Formula; Symmetry; System; Functional; Remark; Result
trigonal Pt2SnSe6; P-3m1; As substitutional on Se (site 2 of 3), substitution level 1/24; PBE+D3(BJ); -; density of states within about 0.4 eV of the Fermi level 0.212 states/eV per atom
rhombohedral Ti2Zr2CN3; R3m; neutral vacant Ti site (next to 6 N), supercell of 32 atoms; r2SCAN; -; density of states within about 0.4 eV of the Fermi level 0.268 states/eV per atom
trigonal SnGa4Ba; P3m1; -; r2SCAN; -; density of states within about 0.4 eV of the Fermi level 0.414 states/eV per atom
TaWCN; Pmm2; Si substituting for C (next to 2 Ta and 4 W), 12.5% Si; PBEsol; -; density of states within about 0.4 eV of the Fermi level 0.133 states/eV per atom
Mo9B5P; Amm2; middle pair; LDA; -; density of states within about 0.4 eV of the Fermi level 0.601 states/eV per atom
Ru2PSb; Pmn21; neutral P interstitial, 32-atom cell; r2SCAN+D3(BJ); -; density of states within about 0.4 eV of the Fermi level 0.454 states/eV per atom
tetragonal Zr2CN; P4/mmm; -; rev-vdW-DF2; -; "density of states within about 0.4 eV of the Fermi level 0.253 states/eV per atom; energy of mixing from ZrN and ZrC in the Fm-3m structure -46.27 meV/atom"
orthorhombic Fe; Fmmm; Ru at a substitutional site, 1-in-32 doping, with -1.2% equibiaxial strain parallel to (110); PBE; -; "density of states within about 0.4 eV of the Fermi level 1.282 states/eV per atom; spin polarisation near the Fermi level -0.18 %; net spin moment of the cell 0.752 μB; largest spin moment on one atom 1.837 μB"
rhombohedral Al2Li3; R-3m; -; SCAN; -; density of states within about 0.4 eV of the Fermi level 0.179 states/eV per atom
monoclinic Al3NiPt; Cm; Si substitutional on Al (next to 6 Al, 2 Ni and 3 Pt), 1-in-18 doping, with -0.5% equibiaxial strain parallel to (11-20); PBEsol; -; density of states within about 0.4 eV of the Fermi level 0.230 states/eV per atom
rhombohedral Ti3Zr2N5; R-3m; -; LDA; -; density of states within about 0.4 eV of the Fermi level 0.382 states/eV per atom
tetragonal IrO2; P4_2/mnm; Ga substitutional on Ir, 25% Ga doping, +0.75% biaxial strain in the (001) plane; PBEsol; doubtful: the average over energy may be far from the value at the Fermi level itself, and can even change the other way; density of states within about 0.4 eV of the Fermi level 0.456 states/eV per atom
antifluorite Ir2P; -; -; r2SCAN; -; density of states within about 0.4 eV of the Fermi level 0.306 states/eV per atom
tetragonal TaVO4; I-4m2; -; r2SCAN; doubtful; "density of states within about 0.4 eV of the Fermi level 0.237 states/eV per atom; spin polarisation near the Fermi level 90.13 %"
trigonal HfSeTe; P3m1; neutral Se-on-Te antisite, supercell of 27 atoms; rev-vdW-DF2; -; density of states within about 0.4 eV of the Fermi level 0.214 states/eV per atom
hexagonal WC; -; -; r2SCAN; -; density of states within about 0.4 eV of the Fermi level 0.136 states/eV per atom
orthorhombic Nb4TaN5; Amm2; -; LDA; -; density of states within about 0.4 eV of the Fermi level 0.150 states/eV per atom
LiAuCuIn; F-43m; -; PBEsol; -; density of states within about 0.4 eV of the Fermi level 0.274 states/eV per atom
CsCl-type AlNi; -; Ge substitutional on Al, substitution level 1/16; PBEsol; -; density of states within about 0.4 eV of the Fermi level 0.413 states/eV per atom
trigonal ZrHfSe2Te2; P3m1; -; PBE; -; density of states within about 0.4 eV of the Fermi level 0.197 states/eV per atom
Ba2SbTaO6; P4/mmm; -; r2SCAN; -; density of states within about 0.4 eV of the Fermi level 0.117 states/eV per atom
cubic TaZrBa2O6; Fm-3m; Hf substitutional on Zr, substitution level 1/4; PBE; doubtful; density of states within about 0.4 eV of the Fermi level 0.179 states/eV per atom
NbW3Se8; Pmm2; -; r2SCAN+rVV10; -; density of states within about 0.4 eV of the Fermi level 0.267 states/eV per atom
antifluorite SnMg2; -; -; LDA; -; density of states within about 0.4 eV of the Fermi level 0.128 states/eV per atom